Simulation summary

Li2NiF5 [Immm, no. 71] by r2SCAN+U → largest local moment 0.89 μB, volume magnetization μ_0M 0.00 T, ferromagnetic stabilization energy relative to the lowest competing magnetic order -77.6 meV per magnetic atom